According to PET-OMATPES, in a cluster expansion on structures that the potential relaxed and DFT didn't, RbMnZnAs$_{2}$ (I$\bar{4}$m2) (pair: Mn Zn) has an order–disorder transition temperature from an MLIP-based cluster expansion of 540 K, a complete disordering temperature (MLIP-based cluster expansion) of 590 K, an anti-site defect concentration at T = 1000 K (MLIP-trained CE) of 50 % and a chemical ordering energy from a cluster expansion fitted to a machine-learning potential of 18 meV/atom.